At the optB88-vdW level, I-site Te in orthorhombic thallium monoiodide (1 in every 12 substituted) (remark: doubtful) shows a net spin moment of the cell of 0.206 μB and a largest spin moment on one atom of 0.100 μB. At the DFT-HSE06 level, a neutral In vacancy in InGa2P3 in P21 (24-atom cell) (remark: doubtful) shows a net spin moment of the cell of 0.500 μB and a largest spin moment on one atom of 0.288 μB. According to DFT-r2SCAN, a neutral In-site vacancy in Lu3InN4 in C2/m, #12 (32 atoms per supercell) has a net spin moment of the cell of 1.04 μB and a largest spin moment on one atom of 0.157 μB. At the DFT (LDA) level, N substituting for O (site 1 of 3) in B-Ta2O5 in C2/c (5% N) shows a net spin moment of the cell of 1 μB and a largest spin moment on one atom of 0.631 μB. According to DFT-PBE, a neutral Sb-site vacancy (next to 3 Al and 1 Ga) in Al5GaAs2Sb4 in C2, #5 (36 atoms per supercell) (remark: doubtful: the moment doesn't fit the electron count, so bands are partly filled on this k-mesh) has a net spin moment of the cell of 0.527 μB and a largest spin moment on one atom of 0.248 μB. At the PBE+D3(BJ) level, Ba substituting for Cs in CsKAgGaF6 in F-43m (1 in 4) (remark: doubtful: a missing or small moment may come from starting with too little spin, or none) shows a net spin moment of the cell of 0.000 μB and a largest spin moment on one atom of 0.000 μB. According to DFT-PBEsol, Ge substituting for Tl in antiperovskite Y3TlC in Pm-3m (1 in 8) (remark: doubtful) has a net spin moment of the cell of 0.422 μB and a largest spin moment on one atom of 0.018 μB. At the DFT-r2SCAN level, Al-site Pb in AlBN2 in P3m1, #156 (1 in every 9 substituted) shows a net spin moment of the cell of 1 μB and a largest spin moment on one atom of 0.290 μB. According to DFT-PBE, S-site As (next to 1 Ca and 3 Cd) in CdHgCa2S4 in P3m1, #156 (1 in every 16 substituted) has a net spin moment of the cell of 1 μB and a largest spin moment on one atom of 0.385 μB. At the PBEsol+D3(BJ) level, a neutral interstitial Li atom in perovskite potassium trifluoromagnesate in Pm-3m, #221 (40 atoms per supercell) (remark: doubtful) shows a net spin moment of the cell of 0.000 μB and a largest spin moment on one atom of 0.000 μB. At the DFT-PBEsol level, Zn substituting for Al in β-AlGaO3 in C2/m (25% Zn) shows a net spin moment of the cell of 1 μB and a largest spin moment on one atom of 0.217 μB. According to PBE+D3(BJ), neutral S on the In site in InGa3Se2S2 in P3m1, #156 (32 atoms per supercell) has a net spin moment of the cell of 1 μB and a largest spin moment on one atom of 0.295 μB. According to PBE+D3(BJ), Li substituting for Zn in Mg2ZnO3 in P2/m (1 in 8) has a net spin moment of the cell of 0.916 μB and a largest spin moment on one atom of 0.065 μB. According to mBJ, Si-site vanadium (site 1 of 2) in MgZnSi2O6 in R3, #146 (25% V substitution) has a net spin moment of the cell of 1 μB and a largest spin moment on one atom of 0.876 μB. At the r2SCAN+rVV10 level, a neutral Ga-site vacancy in GaAl2BN4 in Pm, #6 (32 atoms per supercell) shows a net spin moment of the cell of 2.999 μB and a largest spin moment on one atom of 0.564 μB. According to vdW-DF-C09, a neutral interstitial Li atom in burnt lime in I4/mmm, #139 ((001)-oriented, in-plane biaxial strain of +3%, supercell size 32 atoms) (remark: doubtful) has a net spin moment of the cell of 0.039 μB and a largest spin moment on one atom of 0.003 μB.